Computed values

When the band of the skeletal bend at CH bonded to two C and two Mo (mixed with the Mo-C stretch of CH bonded to two C and Mo; the lower in wavenumber of 2 such; 2 modes per cell) at the reacting site after the step aniline → NHPh* + H* (aniline dissociates at a bond to H) on bare Mo(110) (1.1 nm² cell) is calculated with rev-vdW-DF2 (remark: not checked against measurements; the product may have lower forms), the per-cell infrared absorption intensity for light polarized normal to the surface is 0.0 km/mol.
We ran GGA-PBEsol on the band of the skeletal bend at Ru bonded to six C and O (mixed with the skeletal bend at C bonded to O and Ru; skeletal bend at CH bonded to two C and Ru; one mode per cell) at the reacting site after the step Ru(chd)(CO)3 → Ru(chd)(CO)2* + CO (chd = 1,3-cyclohexadiene) on low-cristobalite SiO$_2$(101) (single-silanol coverage: 4.9 nm⁻²) (1.6 nm² cell) (remark: not checked against measurements; the product may have lower forms) and found that its per-cell infrared absorption intensity for light polarized normal to the surface is 7.8 km/mol.
When the band of the wag of BH2 bonded to Ge and Si (mixed with the bend of SiH bonded to B and two Si; one mode per cell) at the reacting site after the step BH3(g) → BH2* + H* (at the two atoms of one dimer (bare Si and bare Ge)) on Si (001) (2×1 phase, H-capped elsewhere) (2.4 nm² cell) is calculated with r²SCAN+rVV10 (remark: not checked against measurements; other bonds also changed, which the equation doesn't show; the product may have lower forms), the per-cell infrared absorption intensity for light polarized normal to the surface is 3.8 km/mol.
We ran GGA-PBEsol on the band of the S-H stretch of weakly hydrogen-bonded SH2 bonded to Zn (one mode per cell) at the reacting site after the step S-H* + HfCl4 → S-HfCl3* + HCl on zinc-blende ZnS(110), with one H2S for each top Zn, a third of them split into SH and H (1.2 nm² cell) (remark: not checked against measurements; the product may have lower forms; rough, from few k-points) and found that its total in-plane IR intensity per cell (both components added) is 2500 km/mol.
We ran r²SCAN+rVV10 on the band of the antisymmetric deformation of CH3 bonded to Al and Ru (2 modes per cell) at the reacting site after the step AlMe3 → AlMe2* + Me* on bare Ru(0001) (1.0 nm² cell) (remark: not checked against measurements; the product may have lower forms) and found that its per-cell infrared absorption intensity for light polarized normal to the surface is 0.1 km/mol.
We ran rev-vdW-DF2 on the band of the antisymmetric Sn-C stretch of CH3 bonded to Sn (one mode per cell) at the reacting site after the step O-SnMe3* + H2O → O-SnMe2(OH)* + CH4 (earlier: SnMe4 binds at O-H and loses Me as CH4) on amorphous InGaZnO4 with 6.9 OH per nm² (1.2 nm² cell) (remark: not checked against measurements; one small patch, and a learned potential made the glass; the product may have lower forms) and found that its per-cell infrared absorption intensity for light polarized normal to the surface is 0.9 km/mol.
We ran GGA-PBEsol on the band of the Hf-O stretch of O bonded to Hf and Ta (mixed with the antisymmetric Hf-O stretch of O bonded to three Hf and Ta; one mode per cell) at the reacting site after the step O-H* + TaCl5 → O-TaCl4* + HCl on OH-covered monoclinic HfO$_2$($\bar{1}$11) (2.3 terminal OH nm⁻², 2.3 bridging OH nm⁻²) (1.3 nm² cell) (remark: not checked against measurements; the product may have lower forms) and found that its per-cell infrared absorption intensity for light polarized normal to the surface is 0.5 km/mol.
When the band of the Al-O stretch of O bonded to three Al and Hf (mixed with the Al-O stretch of OH bonded to Al; one mode per cell) at the reacting site after the step O-H* + HfCl4 → O-HfCl3* + HCl on hydroxylated α-Al2O3(1-102), with 4.1 terminal OH and 4.1 bridging OH per nm² (1.2 nm² cell) is calculated with r²SCAN+rVV10 (remark: not checked against measurements; the product may have lower forms; less sure, as it couples to atoms that were held), the per-cell infrared absorption intensity for light polarized normal to the surface is 56 km/mol.
When the band of the symmetric N-C stretch of CH3 bonded to N (3 modes per cell) at the reacting site after the step N-H* + Hf(NMe2)4 → N-Hf(NMe2)3* + HNMe2 on β-phase Si$_3$N$_4$ (0001) surface with areal densities of 6.0 NH$_2$/nm² and 6.0 NH/nm² (1.5 nm² cell) is calculated with GGA-PBEsol (remark: not checked against measurements; the product may have lower forms), the per-cell infrared absorption intensity for light polarized normal to the surface is 17 km/mol.
We ran r²SCAN+rVV10 on the band of the Ga-N stretch of N bonded to two C and Ga (mixed with the motion of the slab's own bonds; skeletal bend at N bonded to two C and Ga; the lower in wavenumber of 2 such; one mode per cell) at the reacting site after the step SiMe3(NMe2) → SiMe3* + NMe2* on bare GaAs(110) (1.4 nm² cell) (remark: not checked against measurements; the product may have lower forms) and found that its per-cell infrared absorption intensity for light polarized normal to the surface is 1.0 km/mol.
We ran GGA-PBEsol on the band of the rock of CH3 bonded to Si (the higher in wavenumber of 2 such; 3 modes per cell) at the reacting site after the step SiMe3(NMe2) → SiMe3* + NMe2* on adsorbate-free monoclinic ZrO$_2$($\bar{1}$11) (1.3 nm² cell) (remark: not checked against measurements; the product may have lower forms) and found that its per-cell infrared absorption intensity for light polarized normal to the surface is 7.3 km/mol.
We ran GGA-PBEsol on the band of the C-H stretch of CH bonded to two C and Ru (5 modes per cell) at the reacting site after the step RuCp2 → Ru(C5H5)* + C5H5* on pristine Al(111) (1.1 nm² cell) (remark: not checked against measurements; the product may have lower forms) and found that its per-cell infrared absorption intensity for light polarized normal to the surface is 2.2 km/mol.
We ran GGA-PBEsol on the band of the Mo-O stretch of O bonded to Mo (one mode per cell) at the reacting site after the step MoO2Cl2 → MoO2Cl* + Cl* on bare anatase TiO2(101) (1.2 nm² cell) (remark: not checked against measurements; the product may have lower forms; rough, from few k-points) and found that its total in-plane IR intensity per cell (both components added) is 63 km/mol.
We ran r²SCAN+rVV10 on the band of the C-H stretch of CH3 bonded to N (the highest in wavenumber of 3 such; 3 modes per cell) at the reacting site after the step O-H* + Hf(NMe2)4 → O-Hf(NMe2)3* + HNMe2 on MgO(111) covered with bridging OH at 13.1 per square nanometre (0.9 nm² cell) (remark: not checked against measurements; the product may have lower forms) and found that its per-cell infrared absorption intensity for light polarized normal to the surface is 9.9 km/mol.
When the band of the antisymmetric Hf-N stretch of N bonded to two C and Hf (mixed with the rock of CH3 bonded to N; skeletal bend at N bonded to two C and Hf; 2 modes per cell) at the reacting site after the step O-H* + Hf(NMe2)4 → O-Hf(NMe2)3* + HNMe2 on AlN(10$\bar{1}$0) with 1 ML OH atop surface Al and 1 ML H atop surface N (one per site) (0.9 nm² cell) is calculated with GGA-PBEsol (remark: not checked against measurements; the product may have lower forms), the per-cell infrared absorption intensity for light polarized normal to the surface is 2.3 km/mol.
When the band of the rock of CH3 bonded to N (the 3rd highest in wavenumber of 3 such; one mode per cell) at the reacting site before the step NMe2* + H* → HNMe2 (earlier: HNMe2 dissociates at a bond to H) on pristine Rh(111) (1.0 nm² cell) is calculated with rev-vdW-DF2 (remark: not checked against measurements), the per-cell infrared absorption intensity for light polarized normal to the surface is 0.0 km/mol.